First-principles data

r2SCAN run on Cs3Bi2F9 in P321 finished: calculated energy band gap = 5.06 eV
HSE06 run on Rb3PrPm2O6 in C2/m (remark: 4f levels left out) finished: calculated energy band gap = 4.85 eV